[r²SCAN+rVV10] Ba5Hf4S13 [I4/mmm], (102) surface, ending in BaS over HfS2: work function = 4.03 eV
[DFT-r2SCAN] perovskite CaNbO3, (001)-oriented surface, 2 O termination above O: work function = 2.82 eV
[DFT-r2SCAN] Magnéli phase V9O17, (001)-oriented surface, O termination above V2O, O and O: work function = 4.41 eV
[DFT-r2SCAN] SmMgPd [P-62m], (10-10)-oriented surface, Sm termination above Pd: work function = 2.99 eV
[DFT-r2SCAN] Pd3Te4 [C2/m], (001)-oriented surface, Te termination above Pd: work function = 5.05 eV
[DFT-r2SCAN] Zr3NiO [Cmcm], (021) surface, ending in Zr over O: work function = 3.27 eV
[DFT-r2SCAN] Mn3FeB4 [Pm], (001)-oriented surface, Mn termination above B, B, Mn and Mn: work function = 3.43 eV
[DFT-r2SCAN] GaAl2C [P63/mmc], (10-11)-oriented surface, Ga termination above Al and C: work function = 3.97 eV
[DFT-r2SCAN] BaSi2 [P6/mmm], (10-10)-oriented surface, a half layer of Ba termination above Si: work function = 1.82 eV
[DFT-r2SCAN] filled skutterudite LaRu4As12 [Im-3], (100)-oriented surface, LaAs4 termination above 4 As: work function = 4.45 eV
[DFT-r2SCAN] Y6P5Se [C2/m], (010)-oriented surface, Y2P2 termination above Y2P2: work function = 3.55 eV
[DFT-r2SCAN] CaFe2P2 [I4/mmm], (101) surface, ending in P over Fe: work function = 4.74 eV